Computed values

monoclinic BaSiO3 (space group #14) by DFT (r2SCAN) -> electron band mass 0.45 mₑ
triclinic C21H24O8S2 (space group #1) by r²SCAN+rVV10 -> electron band mass 4.80 mₑ
rhombohedral V2CaO4 (space group #160) by r²SCAN+U -> electron band mass 21.00 mₑ
orthorhombic ZnCaO2 (space group #62) by DFT (r2SCAN) -> electron band mass 0.38 mₑ